We ran DFT-PBEsol on AuGeAs2 in C2/m (+1.5% biaxial strain in the (010) plane, other dimensions held) and found that its mean nearest-neighbour distance is 2.570 Å, its shortest Ge nearest-neighbour distance is 2.744 Å and its longest Ge–X distance (X = first-shell neighbor) is 2.822 Å.

When Cl6GeNa2Sn in No. 146 (on the lattice of Na2SnGeBr6) is calculated with DFT-PBEsol, the mean nearest-neighbour distance is 2.549 Å and the average Cl-site bond length (4 nearest neighbors) is 2.901 Å.